Computed values

With DFT-r2SCAN, we obtain for interstitial-type O defect near the boundary of non-crystalline HfO₂ on non-crystalline InGa₃Zn₂O₈ (in amorphous HfO₂, 4.1 Å away from interface 2, relaxed coordination 2 × Hf + 1 × O in charge state 0 and 5 × Hf in charge state -2) (remark: one site in one model; a metastable level in HSE06; its depth differs with its charge; the same calculation in HSE06 missed its lab check) a trap energy E_T − E_V for the 0/-1 transition, with respect to the a-InGa₃Zn₂O₈ valence band of 0.95 eV.
Calculations on substitutional Cu on an Ga site near the amorphous Al₂O₃/amorphous InGa₃Zn₂O₈ interface (within a-InGa₃Zn₂O₈, 0.4 Å beyond interface 1, first shell of 4 O) with DFT-HSE06 (remark: one site in one model; includes a wider rearrangement of the stack; involves a charge at which the stack's own anions bond to each other; not converged with the cell's size; an unsure charge correction; a broken-symmetry spin state; its depth differs with its charge) yield a trap energy E_T − E_V for the +4/-1 transition, with respect to the a-InGa₃Zn₂O₈ valence band of 1.35 eV, an E_CBM(a-InGa₃Zn₂O₈) − ε(+4/-1) of 1.51 eV, a trap energy E_T − E_V for the +4/-1 transition, with respect to the a-Al₂O₃ valence band of 1.09 eV and an E_CBM(a-Al₂O₃) − ε(+4/-1) of 4.35 eV.